First-principles data

When the (110) face of ZrRh5In4 intermetallic (space group P4/mmm, tetragonal) (9.2 Å thick film) is calculated with PET-OMAD-S (machine-learned potential), the specific surface energy is 1.18 J/m2.